Simulation summary

La2AgC in R-3m / HISS / mean density of states in a window of roughly ±0.2 eV centred on EF 0.700 states/eV per atom / average Fermi velocity 3.476 10⁵ m/s
MgNi3S4 in P-43m / PBEsol / minimum optical phonon frequency ω_min at the Γ point (imaginary modes negative) 100.5 1/cm